Calculated properties

ordered SnS1.75Se0.25 (space group R3m) was studied in GGA-PBEsol, where its lattice parameter along the a axis equals 7.394 Å and its lattice parameter c equals 17.90 Å.
Within SevenNet-0 (machine-learned potential), InBAl2Sb3P (space group Amm2) is found to have an atomic volume of 25.5 Å^3/atom.
Within PW91, the (001) surface of MgHf2O5 (space group Cmcm) (10.5 Å film) is found to have an electron affinity of 1.96 eV.
Within LDA, InGaTeSe (space group P2/m) (remark: doubtful: it includes the strain energy of another functional's geometry) is found to have a formation energy of -0.29 eV per atom.
Al2AsBi (space group R3m) was studied in MACE-MPA-0 (machine-learned potential), where its formation energy equals -0.13 eV per atom.
Within MACE-MPA-0+D3(BJ) (machine-learned potential), ordered BaTe0.25Se0.75 (space group Pm-3m) is found to have a K_0 of 40 GPa.
A neutral K vacancy in K2PtF6 (space group P-3) (27-atom cell, from the pure elements) was studied in SevenNet-l3i5 (machine-learned potential), where its E_f equals 4.94 eV.
The (110) surface plane of full-Heusler MnNi2Sb (8.4 Å thick film) was studied in GGA-PBEsol, where its nearest-neighbor distance averaged over all atoms equals 2.497 Å, its film thickness measured between the outermost atomic centers equals 7.188 Å and its minimum distance between any two atoms equals 2.451 Å.